DFT results

formula  case  method  remark  initial-state shift in C 1s core-electron binding energy (ΔCEBE) from its perfect-crystal value, for a single atom 0.5 Å from the defect center [eV]  C 1s core-electron binding energy shift ΔCEBE referenced to defect-free bulk (initial-state model, mean of 2 atoms at a distance of 2.8 Å from the defect centre) [eV]  initial-state shift in C 1s core-electron binding energy (ΔCEBE) from its perfect-crystal value, for a single atom 2.9 Å from the defect center [eV]  initial-state shift in C 1s core-electron binding energy (ΔCEBE) from its perfect-crystal value, for a single atom 3.3 Å from the defect center [eV]  C 1s core-electron binding energy shift ΔCEBE referenced to defect-free bulk (initial-state model, mean of 2 atoms at a distance of 3.4 Å from the defect centre) [eV]
4H-silicon carbide  H–Ge complex (H<sub>i</sub>–Ge<sub>Si</sub>), 4H phase, q = +1, Si lattice site with 4 Si–C distances of 1.89–1.90 Å  r²SCAN  such values missed their lab check  1.52  0.66  0.71  0.58  0.44